HSE06 gives hexagonal HfZr<sub>5</sub>N<sub>6</sub> (hafnium zirconium nitride) (No. 187) a heat of formation of -1.8 eV atom⁻¹. r²SCAN predicts that BiSeO (I4/mmm) (remark: without LO-TO splitting) has a highest Γ-point phonon frequency of 399 cm^-1. r2SCAN+SOC gives MgCdPbZnSe4 (I-4) a calculated E<sub>g</sub> (direct) of 1.936 eV. r2SCAN+D3(BJ) gives rhombohedral ZrTi<sub>2</sub>Se<sub>6</sub> (zirconium titanium selenide) (No. 148) (under biaxial strain of +1.5% in the (0001) plane) a volume of 24 A^3/atom. DD-PBE0 gives monoclinic F<sub>6</sub>NS<sub>2</sub>Sb (No. 12) (under 3 GPa) a calculated E<sub>g</sub> (direct) of 4.694 eV. r²SCAN predicts that tetragonal Al<sub>3</sub>AsP<sub>2</sub> (No. 119) (under biaxial strain of +1% in the (001) plane) has a volume of 21 A^3/atom. BEEF-vdW predicts that orthorhombic SrCaAg<sub>2</sub> intermetallic (No. 38) has a volume of 31 A^3/atom. r2SCAN+SOC gives tetragonal Ir<sub>2</sub>ZnSi (iridium zinc silicide) (No. 123) a volume of 13 A^3/atom. SCAN+rVV10 predicts that orthorhombic As<sub>2</sub>GeRb<sub>2</sub> (No. 72) (remark: doubtful: it includes the strain energy of another functional's geometry) has a heat of formation of -0.5 eV atom⁻¹. MACE-MPA-0+D3(BJ) (machine-learned potential) gives In4PAsSb2 (R3m) (at 2 GPa) a lowest optical phonon frequency at Γ (imaginary shown as negative) of 23.77 cm^-1. HSE06 predicts that TiMo3 (Immm) has a density of electronic states g(E) within roughly 0.2 eV on either side of the Fermi level of 0.498 states/eV per atom and an average v<sub>F</sub> of 5.692 10⁵ m/s. HSE06 predicts that ZrNiCuAl (F-43m) (-0.75% biaxial strain in the (001) plane) has a lowest optical phonon frequency at Γ (imaginary shown as negative) of 121.4 cm^-1. Experiment gives unstrained BP (zincblende, F-43m) a thermal conductivity of 4.6 W/(cm K). r²SCAN gives c-boron phosphide (under +1.5% shear between [001] and [110]) a lowest optical phonon frequency at Γ (imaginary shown as negative) of 811.2 cm^-1, an isotropic average of the lattice thermal conductivity tensor at room temperature of 471.9 W m-1 K-1 and an average lattice thermal conductivity of the isotopically pure crystal at room temperature of 525.2 W m-1 K-1. HSE06 predicts that orthorhombic TiCuB (titanium copper boride) (No. 63) (-2.25% equibiaxial strain in (001), other strain components zero) has a calculated band gap of 0.0 eV. LDA gives Na2LiGaI4 (I4/mmm) an electron effective mass m* of 0.23 m0. PBEsol predicts that tetragonal Ti<sub>3</sub>Zn<sub>2</sub>Si (titanium zinc silicide) (No. 123) has a lowest optical phonon frequency at Γ (imaginary shown as negative) of 108.1 cm^-1, a phonon resistivity ρ<sub>ph</sub> perpendicular to c at room temperature of 22.28 uOhm cm, a c-axis ρ<sub>e</sub>-ph at room temperature of 100.6 uOhm cm, a λ of 0.497 and an electron mean free path at room temperature of 3.856 nm. PET-OMat-S (machine-learned potential) gives monoclinic TaVC (tantalum vanadium carbide) (No. 8) a Hill-averaged shear modulus G<sub>H</sub> of 109.0 GPa, an isotropic Young's modulus in the Voigt–Reuss–Hill (VRH) scheme of 285.5 GPa, a ν<sub>H</sub> of 0.310, a v<sub>L</sub> (polycrystal) of 6.060 km/s, a transverse elastic wave velocity in the polycrystal of 3.182 km/s and an elastic Debye temperature θ<sub>D</sub> of 456.0 K. r2SCAN+D3(BJ) gives β-BaHfO<sub>8</sub>P<sub>2</sub> a heat of formation of -3.1 eV atom⁻¹. PBEsol gives monoclinic Ba<sub>2</sub>Ti<sub>3</sub>O<sub>8</sub> (barium titanium oxide) (No. 12) a volume of 14 A^3/atom. rev-vdW-DF2 gives Ti2HfZn (I4/mmm) a density of electronic states g(E) within roughly 0.2 eV on either side of the Fermi level of 0.921 states/eV per atom and an average v<sub>F</sub> of 2.232 10⁵ m/s. PBEsol gives trigonal Cl<sub>6</sub>GeRbSc (No. 149) (under biaxial strain of -0.75% in the (10-10) plane) an elastic strain energy of 0.198 meV per atom and an average in-plane normal stress (+ tensile, − compressive) of -0.138 GPa. PBEsol on HSE06 bands+SOC predicts that NaAsTe2 (R3m) has an orientation-averaged electron mobility at room temperature of 469.3 cm2/V·s, a μ<sub>e</sub>,ab (300 K) of 636.6 cm2/V·s, an electron mobility along the c axis at room temperature of 134.5 cm2/V·s, a μ<sub>h</sub> (300 K, directional average) of 35.16 cm2/V·s, a hole mobility within the (001) plane at room temperature of 43.04 cm2/V·s and a hole mobility along the c axis at room temperature of 19.38 cm2/V·s. As measured, Pb (Fm-3m) has a = 4.949 Å (fcc) and a density of 11.3 g/cm³ (300 K). PBEsol predicts that cubic metallic lead (No. 225) has an a-axis length of 4.938 Å, a density of 11.43 g/cc, a mean nearest-neighbor separation of 3.491 Å and a mean nearest-neighbour (NN) distance of lead for a coordination number of 12 of 3.491 Å. HSE06 predicts that cubic LiPdP (lithium palladium phosphide) (No. 216) has a density of electronic states g(E) within roughly 0.2 eV on either side of the Fermi level of 0.425 states/eV per atom and an average v<sub>F</sub> of 8.851 10⁵ m/s.